Calculations on HfSiS (001) (P4/nmm) deposited on Rb2ZnCl4 (001) (Pnma) with r2SCAN+rVV10 with HSE06 band edges (remark: this method failed a lab check: a barrier's change between two metals on one substrate) yield an electron barrier of 2.28 eV and a hole barrier of 3.69 eV.